{"formula": "Zn8RhSc3", "sg": "Cm, #8", "case": "neutral point defect V_{Sc} (next to 3 Rh, 1 Sc and 12 Zn), 36-atom cell", "xc": "r2SCAN", "average outward movement of the atoms coordinating the defect site [Å]": -0.003, "displacement d_max of the most displaced host atom [Å]": 0.141}
{"formula": "IrRb4O4", "sg": "C2/m, #12", "xc": "MACE-MPA-0+D3(BJ) (machine-learned potential)", "atomic volume [Å^3/atom]": 21.4}
{"formula": "PtRh3Sr2", "sg": "R-3m, #166", "case": "neutral point defect Rh_{Pt}, 24-atom cell, from the pure elements", "xc": "r2SCAN", "formation energy [eV]": 1.23}
{"formula": "2H-niobium diselenide", "sg": "P63/mmc, #194", "case": "point defect Pd_{Nb}, 1 in 8", "xc": "optB88-vdW", "remark": "doubtful: the cells may differ in a second way, such as a distortion that only some of them made, so their differences needn't come from the stated change", "DOS within ~0.4 eV of E_F [states/eV per atom]": 0.507}
{"formula": "Pd3Mo2", "case": "slab model of the (001) surface, about 10 Å thick ({100} on the underlying cubic axes)", "xc": "r2SCAN", "workfunction [eV]": 4.19}
{"formula": "(110) MnCrNb2 surface", "sg": "Fm-3m, #225", "case": "10.8 Å film", "xc": "PBEsol+SOC", "DOS within ~0.2 eV of E_F [states/eV per atom]": 0.896, "largest atomic spin magnetic moment [μ_B]": 2.245, "magnitude of the largest atomic orbital magnetic moment [μ_B]": 0.021}
{"formula": "Rh3Y2Mg", "sg": "P-3m1, #164", "xc": "HSE06", "computed energy band gap [eV]": 0.00}
{"formula": "aluminum", "sg": "I4/mmm, #139", "case": "point defect Au_{Al}, 1 in 36", "xc": "M11-L", "DOS within ~0.4 eV of E_F [states/eV per atom]": 0.372}